| compound | symmetry | case | theory | remark | γ (relative to bulk and molecular H₂) [J/m2] |
|---|---|---|---|---|---|
| wurtzite SiGe(101̄0) slab | P6₃mc | 16.9 Å film, hydrogen-capped | DFT (PBEsol) | - | 0.287 |
| diamond-cubic germanium(001) slab | Fd3̄m | 5.7 Å film, hydrogen-capped | MACE-MPA-0 (machine-learned potential) | - | 0.561 |
| Ge₂Si₃(001) slab | C2/m | 16.0 Å film, hydrogen-capped | DFT (LDA) | doubtful: it includes the strain energy of another functional's geometry | 0.099 |
| SnSi₇ (tin silicide) | Cmm2 | (010)-oriented surface, 4.8 Å film, hydrogen-capped | PET-MAD-S 1.6 (machine-learned potential) | - | 0.450 |
| SnGe (tin germanide) | R3̄m | (112̄0)-oriented surface, 8.6 Å film, hydrogen-capped | PET-OMat-S (machine-learned potential) | - | 0.210 |
| SnC | P63mc | (10-10) surface, 6.2 Å film, hydrogen-capped | DFT (PBEsol) | - | -0.172 |
| SnGe₂ (tin germanide) | Imm2 | (010)-oriented surface, 12.8 Å film, hydrogen-capped | DFT (PBE) | - | 0.440 |
| lonsdaleite (carbon) | P6₃/mmc | (101̄1)-oriented surface, 16.4 Å film, hydrogen-capped | optB88-vdW | doubtful: it includes the strain energy of another functional's geometry | -0.650 |
| diamond cubic Si | Fd-3m | (111) surface, 15.7 Å film, hydrogen-capped | PET-OMAD-S (machine-learned potential) | - | 0.117 |
| 3C-silicon carbide(110) slab | F4̄3m | 7.7 Å film, hydrogen-capped | DFT (r2SCAN) | - | -0.066 |
| SnSi₃ (tin silicide) | R3m | (112̄0)-oriented surface, 12.2 Å film, hydrogen-capped | MACE-MPA-0 (machine-learned potential) | - | 0.051 |
| alpha-Sn | Fd-3m | (001) surface, 10.0 Å film, hydrogen-capped | PET-MAD-S 1.6 (machine-learned potential) | - | 0.797 |
| SnSi₅ (tin silicide) | Imm2 | (010)-oriented surface, 5.9 Å film, hydrogen-capped | r2SCAN+rVV10 | doubtful: it includes the strain energy of another functional's geometry | 0.247 |
| Ge₂Si(100) slab | Imma | 4.0 Å film, hydrogen-capped | DFT (r2SCAN) | - | 0.254 |
| GeSi₃(010) slab | Pmc2₁ | 6.7 Å film, hydrogen-capped | DFT (r2SCAN) | - | 0.216 |
| Ge₃Si(100) slab | P4̄m2 | 5.9 Å film, hydrogen-capped | DFT (PBEsol) | - | 0.310 |
| Ge₄Si(100) slab | C2/m | 17.1 Å film, hydrogen-capped | DFT (LDA) | doubtful: the cell's symmetry or starting geometry may have kept it from a lower structure | 0.340 |
| SnSi₂Ge₃(010) slab | Imm2 | 12.1 Å film, hydrogen-capped | DFT (PBEsol) | - | 0.273 |
| SnGeSi(100) slab | Imm2 | 8.2 Å film, hydrogen-capped | DFT (PBEsol) | - | 0.225 |
| Sn3Ge2Si | P3m1 | (11-20) surface, 6.4 Å film, hydrogen-capped | SevenNet-l3i5 (machine-learned potential) | - | 0.515 |
| SnSiGe₂(112̄0) slab | R3m | 4.1 Å film, hydrogen-capped | PET-MAD-S 1.6 (machine-learned potential) | - | 0.346 |